Calculated properties

At the r2SCAN meta-GGA level, rhombohedral CaLa₂Ni₉ [R3m] shows a log moment slope with log volume of 2.20 and a hydrostatic bulk modulus of 120 GPa.
According to r2SCAN+rVV10, monoclinic Y₃FeTe [P2₁/m] has a log moment slope with log volume of 0.73 and a hydrostatic bulk modulus of 59.2 GPa.